Q: What does r2SCAN give for LaAg7Zn5 (Imm2)?
A: The La 5d partial density of states at the Fermi level per eV per La atom is 1.29, the La 4f partial density of states at the Fermi level per eV per La atom is 0.099, the Ag 4d partial density of states at the Fermi level per eV per Ag atom is 0.047 and the Zn 3d partial density of states at the Fermi level per eV per Zn atom is 0.008.

Q: What does r2SCAN give for Sr2Zn7Ga (P-4m2)?
A: The minimum Zn–Zn interatomic distance is 2.56 angstrom, the Zn–Ga nearest-neighbor distance is 2.58 angstrom and the Sr–Zn nearest-neighbor distance is 3.31 angstrom.

Task: estimate the r2SCAN result for V3B4 (Immm).
Answer: number of 3d electrons per vanadium atom in filled states 3.9, centre of gravity of the occupied V 3d states with respect to the Fermi energy -2.90 eV, number of 2p electrons per boron atom in filled states 2.6 and centre of gravity of the occupied B 2p states with respect to the Fermi energy -5.42 eV

Task: estimate the r2SCAN result for IrSi2 (Cmce).
Answer: interband contribution to ε_2 at 0.5 eV 53, interband contribution to ε_2 at 0.75 eV 23, interband contribution to ε_2 at 1 eV 12, interband contribution to ε_2 at 1.25 eV 10, interband contribution to ε_2 at 1.5 eV 9.5 and interband contribution to ε_2 at 2 eV 12

Task: estimate the GW (G0W0 from r²SCAN) result for InAlSb2 (P-4m2).
Answer: calculated minimum direct band gap 1.39 eV, quasiparticle residue at the top of the valence band 0.77, quasi-particle pole strength at the conduction band bottom 0.78, calculated E_g (with SOC) 1.17 eV and calculated direct gap E_g,dir with spin-orbit coupling included 1.17 eV

Task: estimate the r²SCAN+rVV10 result for K2HgSe (Fm-3m).
Answer: density-of-states mass of conduction electrons 1.1 mₑ, N_c at room temperature 2.8e+19 cm⁻³, E_CB2 − E_CB1 0.65 eV, hole eff. mass 0.70 mₑ, DOS effective mass m*_DOS (holes) 2.0 mₑ and VB effective density of states at room temperature 7.1e+19 cm⁻³

Task: estimate the r²SCAN+rVV10 result for RbInP2S7 (C2).
Answer: zz component of the Rb electric-field-gradient tensor in its principal axis system 3.29 ×10²¹ V/m², EFG asymmetry (Rb) 0.58, abs(C_Q) for Rb 10.6 MHz, Rb NQR frequency ν_NQR (highest line) 5.59 MHz, zz component of the In electric-field-gradient tensor in its principal axis system -2.51 ×10²¹ V/m² and EFG asymmetry (In) 0.43

Task: estimate the r2SCAN result for HfRuPtCu (Pmmm).
Answer: number of 3d electrons per copper atom in filled states 9.7 and centre of gravity of the occupied Cu 3d states with respect to the Fermi energy -2.90 eV

Q: What does r²SCAN+U give for BaCu2(PO4)2 (P-1)?
A: The formation energy per atom is -2.27 eV atom⁻¹.

Task: estimate the r2SCAN result for ordered Rb1.5Na0.5SeO3 (P-3m1).
Answer: Se–O nearest-neighbor distance 1.70 angstrom, Na–O nearest-neighbor distance 2.47 angstrom and Rb–O nearest-neighbor distance 2.90 angstrom

Q: What does r2SCAN give for NaTi2V3O12 (R-3c)?
A: The density-of-states mass of conduction electrons is 7.3 mₑ, the N_c at room temperature is 4.9e+20 cm⁻³, the E_CB2 − E_CB1 is 0.00 eV, the hole eff. mass is 2.3 mₑ, the DOS effective mass m*_DOS (holes) is 2.5 mₑ and the VB effective density of states at room temperature is 9.7e+19 cm⁻³.

Q: What does r²SCAN+rVV10 give for SrCuPuSe3 (Cmcm)?
A: The conduction-band effective mass is 6.00 mₑ.

Q: What does r2SCAN give for Fe7Ga (I4/mmm)?
A: The unscreened Drude plasma energy is 4.76 eV, the lowest principal unscreened plasma frequency is 4.52 eV, the energy of the lowest-lying plasmon is 16.32 eV, the negative of the ratio of the real to the imaginary part of the permittivity at 633 nm is 0.15, the percentage of solar radiation absorbed by an opaque slab is 37 % and the daylight transmission at 10 nm thickness is 27 %.

Q: What does r2SCAN give for AgCuHgF6 (P4_2nm)?
A: The magnetisation μ_0M is 0.18 T.

Q: What does r2SCAN give for Ca3In2O6 (Pmc2_1)?
A: The Bader volume averaged over Ca sites is 11.5 Å3, the Bader volume averaged over In sites is 12.2 Å3 and the Bader volume averaged over O sites is 14.5 Å3.

Task: estimate the HSE06 result for CaB3O4(OH)3·H2O (P21).
Answer: calculated minimum direct band gap 7.60 eV and calculated E_g (with SOC) 7.57 eV

Q: What does r2SCAN give for LaCu2Al5 (Immm)?
A: The number of 5d electrons per lanthanum atom in filled states is 2.3, the centre of gravity of the occupied La 5d states with respect to the Fermi energy is -2.49 eV, the number of 4f electrons per lanthanum atom in filled states is 0.2, the centre of gravity of the occupied La 4f states with respect to the Fermi energy is -1.65 eV, the number of 3d electrons per copper atom in filled states is 9.7 and the centre of gravity of the occupied Cu 3d states with respect to the Fermi energy is -4.28 eV.

Q: What does r²SCAN shifted to the HSE06 gap give for CdPdF4 (I4/mcm)?
A: The absorption threshold for vertical transitions at α = 1 μm⁻¹ is 3.51 eV, the calculated absorption onset relative to the band gap is 0.14 eV, the absorption threshold for vertical transitions at α = 10 μm⁻¹ is 6.78 eV, the optical absorption coefficient for vertical transitions at a wavelength of 589 nm is 0.00 per μm and the maximum theoretical PV efficiency for a 0.5-micrometer-thick absorber (direct absorption only) is 1.2 %.

Task: estimate the r2SCAN result for Mo2Mn6P3 (Pmmn).
Answer: worst-axis ρ_0λ 46.6 ×10⁻¹⁶ Ω m²

Q: What does r²SCAN+U shifted to the HSE06 gap give for Li2VOF4 (Cc)?
A: The zero-frequency electronic refractive index is 1.63, the ion-clamped dielectric constant is 2.67, the n(589 nm) is 1.66, the zero-frequency electronic birefringence Δn(0) is 0.236, the birefringence at a wavelength of 589 nm is 0.258 and the reciprocal dispersive power is 40.

Q: What does r²SCAN+rVV10 shifted to the HSE06 gap give for In(IO3)2(OH)·H2O (P-1)?
A: The refractive index at 589 nm in a direction 38° from the b axis is 1.82, the n (λ = 589 nm, E at 52° to a) is 1.98 and the RI at 589 nm (5° from the c axis) is 2.02.

Task: estimate the r²SCAN+rVV10 result for Ba2AuTeSe5 (Cmc2_1).
Answer: Bader volume averaged over Ba sites 26.3 Å3, Bader volume averaged over Au sites 26.4 Å3, Bader volume averaged over Te sites 23.8 Å3 and Bader volume averaged over Se sites 31.2 Å3

Q: What does r²SCAN+U give for NiRhO4 (P2/m)?
A: The Ni 3d partial density of states at the Fermi level per eV per Ni atom is 0.34, the Rh 4d partial density of states at the Fermi level per eV per Rh atom is 0.73 and the O 2p partial density of states at the Fermi level per eV per O atom is 0.39.

Q: What does r²SCAN+U give for TaV2O6 (P1)?
A: The splitting between the top valence band and the next same-spin band is 0.01 eV.